First-principles data

Ta2NbC3 (space group P-62c) by PET-OMat-S (machine-learned potential) => ΔHf -0.15 eV per atom